* gas-phase dissociation Ti(C5Me5)(OMe)⁻ → Ti(OMe) + C5Me5⁻: ωB97M-V//ωB97X-D3(BJ) (remark: not checked against measurements; a ground state's spin is unsure; more diffuse functions might bind the anion more) E_diss at 0 K 3.19 eV